Computed values

formula & symmetry & system & functional & remark & result \\
\hline
GaAl4P2As3 & R3m, no. 160 & - & HSE06 & - & theoretical electronic band gap 1.88 eV \\
InSeO3F & P-1 & - & SevenNet-l3i5 (machine-learned potential) & - & bulk modulus K 33 GPa \\
Rb2NaP & P63/mmc & neutral Rb vacancy, 32-atom cell, from the pure elements & PET-OMat-S (machine-learned potential) & - & E_form 0.52 eV \\
Zn2SiF8 & C2/m & S substituting for F (2-fold site), 1 in 24 & TM & doubtful: it includes the strain energy of another functional's geometry & substitution energy E_sub 5.82 eV \\
RuFeIr4 & Pmmm, no. 47 & (110) slab, 6.5-Å-thick slab & TASK & - & density of states N(E) averaged over approximately E_F ± 0.2 eV 0.979 states/eV per atom; spin polarisation of the electronic states near the Fermi level -0.19 %; max. atomic spin moment m_s 3.354 Bohr magnetons \\
MnFe4Co & P3m1 & (11-20) surface, 6.1 Å film & MEAM (force field) & - & surface formation energy 2.19 J m-2 \\
Co2GaGe2 & P-3m1, no. 164 & Ga_i^0 center, 30-atom cell, chemical potentials of the pure elements & r²SCAN & - & E_form 2.65 eV \\
Ca2Cu2Ga & Immm, no. 71 & (100) slab, 8.5-Å-thick slab & MACE-MPA-0 (machine-learned potential) & - & surface formation energy 0.76 J m-2 \\
FeCoNi4 & Pmm2, no. 25 & - & HISS & - & theoretical electronic band gap 0.00 eV \\
ScVAu4 & P4/mmm, no. 123 & Ag_Au center (next to 5 Au, 4 Sc and 1 V), 1-in-16 replacement & HSE06 & - & max. atomic spin moment m_s 2.463 Bohr magnetons \\
Ti6CrMn5 & Cmmm, no. 65 & - & GGA-PBEsol & - & formation energy from the elements -0.22 eV/atom \\
In2PbF4 & I4/mmm, no. 139 & atomically thin sheet, thickness 1 layer & rVV10 & - & theoretical lowest direct bandgap 3.115 eV \\
YZnGa3 & I4mm, no. 107 & (100) slab, 6.2-Å-thick slab & LDA & - & E_vac − E_F 4.48 eV \\
Ge4HfSnO8 & P2/m, no. 10 & V_Ge^0 center (site 1 of 2), cell size N_atoms = 42 & HSE06 & - & average outward relaxation of the first-neighbor shell around the defect 0.080 angstrom; max. displacement of host atoms 0.862 angstrom \\
Al2MoO6 & P42/mnm, no. 136 & (001) slab, 17.1-Å-thick slab & HSE06 & - & theoretical electronic band gap 2.55 eV \\
Na2MgIrO4 & P2/m, no. 10 & - & GGA-PBEsol & - & bulk modulus K 112 GPa \\